First-principles data

r²SCAN shifted to the HSE06 gap predicts that Rb3CuHg2F9 [C2/m] has an index of refraction at 589 nm along a principal axis tilted 38° from a of 1.62, a RI at 589 nm (along b) of 1.64 and an index of refraction at 589 nm for light polarized 36° from the c-axis of 1.64.
r²SCAN shifted to the HSE06 gap gives Pb2Tl2O3 [No. 15] an index of refraction at 589 nm along a principal axis tilted 17° from a of 2.69, a RI at 589 nm (along b) of 2.92 and an index of refraction at 589 nm for light polarized 11° from the c-axis of 2.98.
r²SCAN shifted to the HSE06 gap predicts that CsC2O2 [No. 12] has an index of refraction at 589 nm for light polarized 43° from the c-axis of 1.49, an index of refraction at 589 nm along a principal axis tilted 41° from a of 1.88 and a RI at 589 nm (along b) of 1.88.
r²SCAN+U shifted to the HSE06 gap predicts that AgCoPdO4 [Imma] has a refractive index for 589 nm light polarised parallel to the a-axis of 4.03, a RI at 589 nm (along b) of 3.95 and a real part of the refractive index for E ∥ c at 589 nm of 4.57.